DFT results

When the (103) surface of anti-K2NiF4-type Sr4P2O is calculated with DFT-r2SCAN, the specific surface energy is 0.74 J m-2.